First-principles data

At the DFT-r2SCAN level, Ca2PtSi2 (space group C2/m) shows a density of states at the Fermi level with spin-orbit coupling of 0.40 per eV per atom and a binding energy per atom relative to free atoms (SOC included) of 4.50 eV per atom.
At the DFT-HSE06 level, TlCu2MnCl8 (space group #2) shows a calculated minimum direct band gap of 1.71 eV and a calculated E_gap with SO coupling of 1.61 eV.
According to DFT-r2SCAN, CaEuReH6 (space group #216) has a cell volume per atom of 11.1 A^3/atom.
At the DFT-r2SCAN level, Hf2ON2 (space group #139) shows a ratio of bulk to shear moduli (K/G) of 3.69, a compressional wave velocity of 5.44 km/s, a vt of 2.43 km/s, a vm of 2.74 km/s, a ΘD of 316 K and a κph,min of 0.86 W/mK.
At the r2SCAN+rVV10 level, Rb2NaAcBr6 (space group #14) shows a mean Bader charge on rubidium atoms of 0.86 e, a mean Bader charge on sodium atoms of 0.88 e, a mean Bader charge on actinium atoms of 2.15 e and a mean Bader charge on bromine atoms of -0.79 e.
According to r2SCAN + spin-orbit coupling, orthorhombic SiS2 has a spin-splitting energy ΔE (VB) of 0.00 meV, a valence-band spin-splitting coefficient α of 0.00 eV Å, a conduction-band spin splitting of 0.00 meV and a coefficient α of the linear-in-k spin splitting in the conduction band of 0.00 eV Å.
According to DFT-r2SCAN, Pt2InBi (space group P-6m2) has an incompressibility of 126 GPa.
According to DFT-r2SCAN, Ca3Al2Si2 (space group #71) has a Drude plasma frequency of 2.62 eV, a root-mean-square Fermi velocity of 5.17 ×10⁵ m/s, a resistivity–mean free path product (ρλ) of 37.6 ×10⁻¹⁶ Ω m², a ħω_p,min of 0.96 eV, a ħω_p (max) of 3.22 eV and a resistivity–mean free path product along the best axis of 22.7 ×10⁻¹⁶ Ω m².
At the r2SCAN+rVV10 level, GeBrF (space group #11) shows an effective mass of holes in the c direction of 0.38 m0, an effective mass of holes in the b direction of 2.2 m0 and a hole effective mass along a* of 4.8 m0.
According to r2SCAN+U, Pb2VOF6 (space group #15) has a mean Bader charge on lead atoms of 1.64 e, a mean Bader charge on vanadium atoms of 2.25 e, a mean Bader charge on oxygen atoms of -0.92 e and a mean Bader charge on fluorine atoms of -0.77 e.
According to DFT-r2SCAN, TiTaRh (space group #63) has a first-neighbor distance r(Ti–Rh) of 2.66 Å and a minimum Ta–Ta interatomic distance of 2.74 Å.
At the DFT-r2SCAN level, Sc3Cu2In3 (space group #189) shows a width of the photon-energy range with hyperbolic dispersion of 0.00 eV and a mean imaginary part of the interband dielectric function from 800 to 2500 nm of 32.